Computed values

When hP12-WB2 (space group P63/mmc) is calculated with r²SCAN, the 450 nm reflectance is 43 %, the 550 nm reflectance is 47 %, the 633 nm reflectance is 54 % and the 650 nm reflectance is 56 %.
We ran r2SCAN+rVV10 on monoclinic AgMgSn2Te4 (space group P2/m) and found that its ΔE_f is -0.40 eV/atom.
When tetragonal Ni4Al (space group I4/m) is calculated with r2SCAN + SOC, the μ_orb of Ni (spins ∥ c) is 0.024 μ_B and the m_L(Ni) with spins along the a direction is 0.031 μ_B.
We ran r²SCAN on orthorhombic Rb2Pd(NO2)2Cl2 (space group Cmce) and found that its mean net atomic charge of Rb from Bader analysis is 0.90 e, its mean net atomic charge of Pd from Bader analysis is 0.75 e, its mean net atomic charge of N from Bader analysis is 0.49 e, its mean net atomic charge of Cl from Bader analysis is -0.61 e and its mean net atomic charge of O from Bader analysis is -0.58 e.
When triclinic C14H13ClO4 (space group P-1) is calculated with r2SCAN+rVV10, the E_above_hull is 219 meV atom⁻¹, the atomisation energy per atom is 5.00 eV/atom and the crystal density is 1.53 g/cm3.
When hexagonal Ti4GaSiN2 (space group P-6m2) is calculated with r²SCAN, the 450 nm reflectance is 51 %, the 550 nm reflectance is 53 %, the 633 nm reflectance is 51 % and the 650 nm reflectance is 51 %.
We ran r²SCAN on Al2GeO4 (space group Ama2) and found that its modulus of rigidity is 36.2 GPa, its elastic modulus is 90.7 GPa, its Poisson's ratio σ is 0.25, its crystal density is 3.29 g/cm3, its bulk modulus −V(∂P/∂V) is 58.6 GPa and its universal anisotropy index A^U is 1.2.
We ran r²SCAN on Hf3TaMn3Fe5 (space group P3m1) and found that its hafnium 5d occupation number per atom is 3.2, its E_F-referenced center of mass of the occupied Hf 5d partial DOS is -2.21 eV, its tantalum 5d occupation number per atom is 4.0, its E_F-referenced center of mass of the occupied Ta 5d partial DOS is -2.27 eV, its manganese 3d occupation number per atom is 5.9 and its E_F-referenced center of mass of the occupied Mn 3d partial DOS is -1.77 eV.
When NaIrCdH6 (space group F-43m) is calculated with r²SCAN, the average volume per atom is 9.3 A^3/atom.
We ran r2SCAN+rVV10 on LaAc2ThP4 (space group P2/m) and found that its mean net atomic charge of La from Bader analysis is 1.69 e, its mean net atomic charge of Ac from Bader analysis is 1.80 e, its mean net atomic charge of Th from Bader analysis is 2.03 e and its mean net atomic charge of P from Bader analysis is -1.83 e.
We ran r²SCAN on orthorhombic InSn2S4 (space group Cmmm) and found that its modulus of rigidity is 27.0 GPa, its elastic modulus is 69.2 GPa, its Poisson's ratio σ is 0.28, its crystal density is 4.71 g/cm3, its bulk modulus −V(∂P/∂V) is 52.7 GPa and its universal anisotropy index A^U is 0.66.
We ran r²SCAN on Sr2PdZn7 (space group P-4m2) and found that its average volume per atom is 19.9 A^3/atom.
When monoclinic SbSeCl9 (space group P21/m) is calculated with r2SCAN+rVV10, the theoretical smallest direct gap including spin–orbit coupling (SOC) is 2.37 eV.
We ran r²SCAN on Nb4W3Rh (space group Pmmm) and found that its unscreened free-carrier plasma energy ħω_p is 5.05 eV, its smallest principal value of unscreened ħω_p is 4.90 eV, its ħω of the lowest plasmon is 14.48 eV, its LSPR quality factor −ε′/ε″ (λ = 633 nm) is 0.41, its total solar absorptance of an opaque surface is 33 % and its daylight transmission at 10 nm thickness is 17 %.
We ran r²SCAN on trigonal AgAsTeO6 (space group P-31c) and found that its mean net atomic charge of Ag from Bader analysis is 0.80 e, its mean net atomic charge of As from Bader analysis is 2.82 e, its mean net atomic charge of Te from Bader analysis is 3.38 e and its mean net atomic charge of O from Bader analysis is -1.17 e.
When rhombohedral Li4CeY3Se8 (space group R-3m) is calculated with r²SCAN, the mean Li Bader volume is 4.2 Å³, the mean Ce Bader volume is 20.4 Å³, the mean Y Bader volume is 15.1 Å³ and the mean Se Bader volume is 37.2 Å³.
When GdInPo2 (space group R-3m) is calculated with r2SCAN+rVV10, the E_above_hull is 21 meV atom⁻¹, the atomisation energy per atom is 3.83 eV/atom, the crystal density is 8.00 g/cm3 and the ΔH_f (incl. SOC) is -0.780 eV/atom.
When monoclinic Li2BeB2O5 (space group C2/c) is calculated with r2SCAN shifted to the HSE06 gap, the index of refraction at 589 nm for light polarized 37° from the c-axis is 1.54, the n(589 nm) at 30° from the a axis is 1.61 and the refractive index at 589 nm for light polarized along b is 1.63.
When rhombohedral Li2TlScI6 (space group R3) is calculated with r2SCAN+rVV10, the mean Li Bader volume is 4.3 Å³, the mean Tl Bader volume is 32.0 Å³, the mean Sc Bader volume is 11.6 Å³ and the mean I Bader volume is 49.4 Å³.
We ran r²SCAN on orthorhombic BiSc2IrO8 (space group Cmmm) and found that its electron band mass is 8.70 m₀.
When triclinic C18H18N8Pd (space group P-1) is calculated with r2SCAN+rVV10, the second-order elastic constant C11 is 15.9 GPa, the second-order elastic constant C12 is 14.4 GPa, the second-order elastic constant C13 is 8.4 GPa, the second-order elastic constant C22 is 19.7 GPa, the second-order elastic constant C23 is 7.1 GPa and the second-order elastic constant C33 is 39.5 GPa.
We ran r²SCAN on tetragonal MnIr3 (space group I4/mmm) and found that its N(E_F) is 0.87 per eV per atom.
When tetragonal Ca2NiPt4Sn3 (space group P-4m2) is calculated with r²SCAN, the Ca 3d projected DOS at the Fermi level (states/eV per Ca atom) is 0.23, the Ni 3d projected DOS at the Fermi level (states/eV per Ni atom) is 0.99, the Pt 5d projected DOS at the Fermi level (states/eV per Pt atom) is 0.26, the Sn 5s projected DOS at the Fermi level (states/eV per Sn atom) is 0.041 and the Sn 5p projected DOS at the Fermi level (states/eV per Sn atom) is 0.45.
When orthorhombic Ir3Ga2B (space group Pmm2) is calculated with r²SCAN, the N(E_F) with SOC is 0.26 per eV per atom.